Simulation summary

| Crystal | Case | Functional | Remark | Segregation energy from an interstitial site in bulk NiSi (negative if bound) (most stable site) [eV] |
|---|---|---|---|---|
| interstitial F at the coincidence interface of Pnma NiSi(010) with Ta-terminated WC-type TaN(0001) | one solute atom per 1.42 nm², matched at 5:19 surface cells, rotated by 7.4°, TaN strained by 3.5% and -3% | r²SCAN | not checked against measurements; an idealized interface, with no sites tried inside the TaN | -2.51 |